First-principles data

compound	symmetry	case	method	result
Mg3HfRh4 (101)	No. 123	top layer half a layer of Rh, then 2 Mg	r2SCAN meta-GGA	work function φ 4.1 eV
RuP2O7 (010)	No. 2	top layer O, then O, from the bulk band edges	r2SCAN meta-GGA	electron affinity (EA) 8.1 eV